Calculated properties

| formula | symmetry | theory | shear modulus (Hill average) [GPa] | Young's modulus (Hill average) [GPa] | elastic constant C11 [GPa] | elastic constant C12 [GPa] | elastic constant C13 [GPa] |
|---|---|---|---|---|---|---|---|
| B2PSb | R3m | DFT-PBEsol | 106.6 | 250.6 | 274.5 | 59.24 | 42.84 |